## α-quartz SiO2(0001) with 9.7 F per nm², recoil ejection of O from the surface, individual trajectory of oxygen recoiling perpendicularly outward from 1.87 Å below the slab's highest atom, initial kinetic energy 12.62 eV, 2 O–Si bonds to the surface, 0 K, 1.44 nm² cell
r2SCAN molecular dynamics results
highest force resisting the escape of O from the surface: 7.22 eV/Å
height gained by the oxygen atom at the force maximum: 1.14 Å
θ_exit (from the surface normal, as the O comes clear): 28 °
in-plane kinetic energy of O on leaving the surface: 0.10 eV
kinetic energy of the substrate when O clears the surface: 2.38 eV
maximum substrate atom displacement at the moment of O escape: 1.28 Å

## bare α-Al2O3(0001), recoil ejection of O from the surface, individual trajectory of oxygen recoiling perpendicularly outward from 0.14 Å below the slab's highest atom, initial kinetic energy 14.14 eV, 3 O–Al bonds to the surface, 0 K, 1.37 nm² cell
r2SCAN molecular dynamics results
highest force resisting the escape of O from the surface: 5.25 eV/Å
height gained by the oxygen atom at the force maximum: 1.25 Å
θ_exit (from the surface normal, as the O comes clear): 40 °
in-plane kinetic energy of O on leaving the surface: 0.89 eV
kinetic energy of the substrate when O clears the surface: 1.35 eV
maximum substrate atom displacement at the moment of O escape: 1.12 Å

## clean W(110) + 4.7 O/nm², recoil ejection of O from the surface, individual trajectory of oxygen recoiling perpendicularly outward from 0.01 Å below the slab's highest atom, initial kinetic energy 7.779 eV, 3 O–W bonds to the surface, 0 K, 0.85 nm² cell
r2SCAN molecular dynamics results
highest force resisting the escape of O from the surface: 5.46 eV/Å
height gained by the oxygen atom at the force maximum: 0.71 Å
θ_exit (from the surface normal, as the O comes clear): 5 °
in-plane kinetic energy of O on leaving the surface: 0.00 eV
kinetic energy of the substrate when O clears the surface: 0.13 eV
maximum substrate atom displacement at the moment of O escape: 0.08 Å